With LAK on r2SCAN geometries, we obtain for a Ga atom (bonded to 5 O; 2.33 Å from the defect) at interstitial H (charge -1; as a hydroxyl; nearest metals Ga at 2.3 Å, In at 2.8 Å, In at 2.9 Å, In at 3.2 Å and In at 3.3 Å) in InGaZnO4 in the amorphous state (remark: such values missed their lab check; a learned potential made the glass; it may ionize in a larger cell; metals trap two of the electrons, and in HSE06 such forms are almost never as stable as charge +1) a ⁷¹Ga quadrupole coupling constant (C_Q) of -13.0 MHz.